DFT results

a single H2O inserted into amorphous In-Ga-Zn oxide (1:1:2 cation ratio) as an intact molecule or an OH pair (at a site beside a void where it rests at charge 0 as two hydroxyls, with O bonded to Zn at 2.06 Å, Zn at 2.08 Å, In at 2.18 Å, and O bonded to Ga at 1.90 Å, Zn at 2.07 Å) was studied in DFT-HSE06 (remark: a learned potential made the glass; not checked against measurements, and a related check on crystals missed; one site in one model; includes a lasting rearrangement of the glass), where its energy of the dissociated state (two OH groups) relative to the molecular state equals -0.62 eV.